Calculated properties

formula  space group  system  theory  remark  net spin moment of the cell [μB]  largest spin moment on one atom [μB]
HfZr2Ni4Bi4  No. 42  neutral vacancy on the bismuth sublattice (8-fold site), 33 atoms per supercell  PBEsol  doubtful: the moment doesn't fit the electron count, so bands are partly filled on this k-mesh  0.557  0.056